Task: estimate the PBEsol+DMFT result for CuGa₂S₄ in P-3m1, #164 (using the CrGa₂S₄ cell parameters).
Answer: largest lasting moment of a d shell in the paramagnet 0.082 μB, largest instantaneous moment of a d shell 0.527 μB and mass enhancement of the quasiparticles 1.062